First-principles data

Formula  Space group  Method  Remark  top zone-centre optical mode [cm-1]
Ti3RuZn2  P4/mmm  DFT (PBEsol)  without LO-TO splitting  308
Ba4SSe3  R-3m  PET-MAD-S 1.6 (machine-learned potential)  without LO-TO splitting  218